1. monoclinic MgSnSiO<sub>5</sub> in Cc: TASK electron effective mass m* 0.49 m_0
2. rhombohedral C<sub>5</sub>N<sub>4</sub> in R3c: rVV10 calculated E<sub>gap</sub> 5.64 eV
3. tetragonal Ag<sub>2</sub>CaSnSe<sub>4</sub> in I-42m: r²SCAN (remark: without LO-TO splitting) highest optical phonon frequency at Γ 228 cm-1
4. SnSi2Ge3 in Cm, -1% biaxial strain in the (001) plane: GGA-PBEsol V/N 23.1 Å3/atom
5. Pb4CdTe5 in I4/mmm: GFN1-xTB (tight binding) (remark: without LO-TO splitting) highest optical phonon frequency at Γ 152 cm-1
6. PNO in I212121, +2% biaxial strain in the (010) plane: DD-r2SCANH calculated E<sub>gap</sub> 8.44 eV
7. monoclinic platinum monoboride in C2/m: HSE electronic DOS in a window of about ±0.4 eV centered on the Fermi energy 0.193 states/eV per atom
8. monoclinic K<sub>2</sub>PbSTe in P2<sub>1</sub>/m: HSE calculated E<sub>g</sub> (direct) 1.912 eV
9. cubic Li<sub>3</sub>TaS<sub>4</sub> in P-43m: SOGGA static k value 3.9
10. orthorhombic VMnIrNi in Pmmm: optB86b-vdW (remark: doubtful) magnetization M 0.43 μB per atom
11. Ag4Mg2InGa in P4/mmm: r²SCAN electronic DOS in a window of about ±0.2 eV centered on the Fermi energy 0.195 states/eV per atom
12. trigonal Co<sub>5</sub>Pd in P-3m1, under 15 GPa: HSE (remark: doubtful: the run may have ended in a false, metastable or unconverged electronic or spin state) electronic DOS in a window of about ±0.2 eV centered on the Fermi energy 0.401 states/eV per atom, spin polarization near E<sub>F</sub> -45.91 %, highest spin magnetic moment among all atomic sites 2.151 μB